Calculated properties

Calculations on silver on the aluminum site (Ag(Al)) in full-Heusler Co2FeAl (1 in every 8 substituted) with PBEsol+DMFT yield a largest lasting moment of a d shell in the paramagnet of 2.581 μB and a largest instantaneous moment of a d shell of 2.788 μB.

Calculations on Ga2 Ru1 Sc6 [P-62m] with PBEsol+DMFT yield a largest lasting moment of a d shell in the paramagnet of 0.017 μB, a largest instantaneous moment of a d shell of 1.457 μB and a mass enhancement of the quasiparticles of 1.004.

With PBEsol+DMFT, we obtain for the (10-10) surface of Nb2RhAl3 [P63/mmc] (13.5 Å film) a largest lasting moment of a d shell in the paramagnet of 0.142 μB, a largest instantaneous moment of a d shell of 1.773 μB and a mass enhancement of the quasiparticles of 1.105.

With PBEsol+DMFT, we obtain for zinc on the nickel site (Zn(Ni)) (site 2 of 5) in Mo1 Nb1 Ni14 [P4/mmm] (1 in every 28 substituted) a largest lasting moment of a d shell in the paramagnet of 0.507 μB and a largest instantaneous moment of a d shell of 1.781 μB.